Calculated properties

| Crystal | Symmetry | measured | Functional | Result |
|---|---|---|---|---|
| NaHS | R3m | NaHS (R-3m): formation enthalpy -236.4 kJ/mol (298 K) | r²SCAN | energy of formation -0.82 eV/atom |
| Li$_3$H$_2$ (lithium hydride) | P6$_3$/mmc, no. 194 | - | rev-vdW-DF2 | volume 10.2 Å³/atom |
| 1T-HfS$_2$ | P-3m1, no. 164 | - | r²SCAN+rVV10 | density-of-states mass of the electrons 2.17 mₑ; electron mass in the lightest direction 0.48 mₑ; electron mass in the heaviest direction 2.48 mₑ; electrons' distance to the next band at their edge 3.00 eV; density-of-states mass of the holes 2.91 mₑ; hole mass in the lightest direction 0.33 mₑ |
| Bi$_2$MoO$_6$ (bismuth molybdenum oxide) | Aea2, no. 41 | Bi2MoO6 (aurivillius, Pca21): band gap 2.7 eV | HSE | computed least direct gap 3.21 eV; computed band gap with spin-orbit coupling 3.18 eV |